Calculated properties

At the DFT-PBE level, Li2CrO3 [Cc] shows an average DOS within approximately ±0.4 eV of the Fermi level of 0.372 states/eV per atom, a spin polarization ratio near the Fermi energy of 99.91 % and a maximum spin magnetic moment on a single atom of 1.681 μB.
At the DFT-r2SCAN level, Ru4Pt2NiAl7 [P4mm] (under 12 GPa) shows an average DOS within approximately ±0.4 eV of the Fermi level of 0.393 states/eV per atom.
According to DFT-PBE, In4Al2N3P3 [Cm] has an average DOS within approximately ±0.4 eV of the Fermi level of 0.107 states/eV per atom.
At the DFT-r2SCAN level, Co2Pd3Si10 [I4/mmm] (-0.8% biaxial strain in the (001) plane) shows an average DOS within approximately ±0.4 eV of the Fermi level of 0.253 states/eV per atom, a strain energy per atom of 0.761 meV atom⁻¹ and an average in-plane stress (tensile positive) of -0.818 GPa.
At the PBE+D3(BJ) level, In4Al2N5P [P3m1] (with the lattice vectors of Ga4Al2N5P) shows an average DOS within approximately ±0.4 eV of the Fermi level of 0.035 states/eV per atom.
According to DFT-PBEsol, CoIn3 [P42/mnm] has an average DOS within approximately ±0.4 eV of the Fermi level of 0.449 states/eV per atom.
According to WC, HfTaMoC3 [P-3m1] (-0.75% uniaxial strain parallel to [11-20]) has an average DOS within approximately ±0.4 eV of the Fermi level of 0.352 states/eV per atom.
At the DFT-PBEsol level, Y3Sc2InP6 [P3m1] shows an average DOS within approximately ±0.4 eV of the Fermi level of 0.182 states/eV per atom, an isotropic shear modulus μ (Hill approximation) of 50.34 GPa, a Hill Young's modulus EH of 128.2 GPa, a C11 of 165.8 GPa, a C12 of 52.60 GPa and a C13 of 64.75 GPa.
According to DFT-r2SCAN, W5Ge3 [P63/mcm] ((10-10) plane strained biaxially by -0.5%) has an average DOS within approximately ±0.4 eV of the Fermi level of 0.653 states/eV per atom.
According to DFT-PBE, Ru4NiSi10 [I4/m] (with the lattice vectors of Co4NiSi10) has an average DOS within approximately ±0.4 eV of the Fermi level of 0.206 states/eV per atom.
At the DFT (LDA) level, Ta3Ti2WN6 [P3] ((0001) plane strained biaxially by +1.2%) shows an average DOS within approximately ±0.4 eV of the Fermi level of 0.130 states/eV per atom, a strain energy per atom of 6.956 meV atom⁻¹ and an average in-plane stress (tensile positive) of 8.510 GPa.
According to DFT-PBE, Fe2OF3 [Cmcm] (+1% biaxial strain in the (001) plane, other dimensions held) (remark: not the ground state; doubtful) has an average DOS within approximately ±0.4 eV of the Fermi level of 0.674 states/eV per atom and a spin polarization ratio near the Fermi energy of -85.62 %.
At the DFT-r2SCAN level, Li6CoCl8 [Fm-3m] (remark: doubtful) shows an average DOS within approximately ±0.4 eV of the Fermi level of 0.256 states/eV per atom and a spin polarization ratio near the Fermi energy of -99.88 %.
At the DFT (LDA) level, SrYCoO4 [Cmmm] (Amm2 chemical order, 67% hetero-pairs) (remark: doubtful) shows an average DOS within approximately ±0.4 eV of the Fermi level of 0.415 states/eV per atom and a spin polarization ratio near the Fermi energy of -35.38 %.
According to PBE+D3(BJ), SnSeClI [Cm] has an average DOS within approximately ±0.4 eV of the Fermi level of 0.242 states/eV per atom.
According to PW91, Ba3Ag2 [R-3] (+2% strain along [11-20], no Poisson relaxation) has an average DOS within approximately ±0.4 eV of the Fermi level of 0.829 states/eV per atom.